formula, symmetry, case, theory, remark, calculated E_gap (HOMO-LUMO) [eV]
triclinic WBaN3, "P1, triclinic", "substitutional C impurity at the N site (CN) (site 6 of 6), 8.33% C doping", WC, "doubtful: the moment doesn't fit the electron count, so bands are partly filled on this k-mesh", 0.000
orthorhombic ordered In0.5Al0.5P0.5As0.5, "I212121, orthorhombic", "neutral P vacancy (VP), 32-atom simulation cell", HSE06 hybrid DFT, -, 0.000